First-principles data

- the gas-phase abstraction Hf(CH3O)4 + CH3 → Hf(CH3O)3(HCHO) + CH4: ωB97X-D3(BJ) Hirshfeld atomic charge of hafnium in product 1 0.89 e, length of the new carbon–hydrogen bond in the second reaction product 1.10 Å, second-product Mayer bond order for the newly created C–H bond 1.00, partial atomic charge of carbon in the second product (Hirshfeld method) -0.17 e